Q: What does PBEsol's harmonic phonons give for BiTeI (P3m1)?
A: The ΔE_g(ZPR) at fixed lattice constants is -24 meV and the band gap renormalization at 300 K (fixed lattice) is -77 meV.

Task: estimate the PBEsol's harmonic phonons result for trigonal SrI2 (No. 164).
Answer: ΔE_g(ZPR) at fixed lattice constants -97 meV and band gap renormalization at 300 K (fixed lattice) -215 meV